DFT results

[r²SCAN+D3(BJ)-ATM] spinel ZnGa2O4 [Fd-3m], -1.5% uniaxial strain along [111]: static dielectric constant ε0 = 10.2; vs experiment: ZnGa2O4 (spinel, Fd-3m): static permittivity 9.8 (at 9 GHz, depends on ceramic density)
[DFT-PBEsol] ZnC4H4Se2S2 [No. 5]: static dielectric constant ε0 = 5.1
[DFT-r2SCAN] AcAs4K2LaLi4 [No. 12]: static dielectric constant ε0 = 18.2
[DFT-PBEsol] Al2BP2As [I-4m2] (remark: doubtful): static dielectric constant ε0 = 12.1
[DFT-PBEsol] Ge3N4 [P31c], +2.4% uniaxial strain along [11-20]: static dielectric constant ε0 = 10.0; vs experiment: Ge3N4 (amorphous): static permittivity 8 (CVD film)
[DFT-r2SCAN] Bi2Se3 [P21/m], -4.5% biaxial strain in the (100) plane, other dimensions held (remark: doubtful): static dielectric constant ε0 = 45.9; vs experiment: unstrained Bi2Se3 (R-3m): static permittivity 96 (in the basal plane, 298 K, free-carrier (Drude) part separated, infrared reflectance oscillator fit)
[DFT-r2SCAN] AlScSe3TeZn [No. 1], keeping the ZnGaAlSe3Te lattice: static dielectric constant ε0 = 9.6
[DFT-r2SCAN] B2BaO6Sn [No. 148], -1.5% (0001) biaxial strain, out-of-plane dimension fixed: static dielectric constant ε0 = 9.9; vs experiment: unstrained B2BaO6Sn (dolomite type, R-3): static permittivity 8.5 (ceramic, at 1 MHz)